Simulation summary

formula	space group	system	method	result
MgZn<sub>4</sub>O<sub>5</sub>	R3m, rhombohedral	-	DFT (PBE)	ΔE<sub>f</sub> -1.65 eV per atom
MoSn<sub>3</sub>S<sub>8</sub>	R-3m, rhombohedral	+2.4% biaxial strain in the (0001) plane, other dimensions held	r2SCAN meta-GGA	computed band gap E<sub>g</sub> 0.00 eV